## CdP2 (I4122)
DFT (r2SCAN) results
bulk modulus: 53 GPa